Computed values

Cu3Pd4As2 (P-3m1, no. 164) by r²SCAN → states at the Fermi level 0.31 per eV per atom
Pt6RhHf (P4/mmm, no. 123) by r²SCAN → states at the Fermi level 0.86 per eV per atom
Ag6YCa5 (Cmmm, no. 65) by r²SCAN → states at the Fermi level 0.74 per eV per atom
Ir4MnNb3 (Pmma, no. 51) by r²SCAN → states at the Fermi level 0.63 per eV per atom
Au4SrSi (Cmcm, no. 63) by r²SCAN → states at the Fermi level 0.31 per eV per atom
CrNiCuO4 (Imma, no. 74) by r2SCAN+U → states at the Fermi level 0.30 per eV per atom
Pd5FeTe (P4/mmm, no. 123) by r²SCAN → states at the Fermi level 0.54 per eV per atom
Mn8Ca5Sr3O21 (P1, no. 1) by r2SCAN+U → states at the Fermi level 0.099 per eV per atom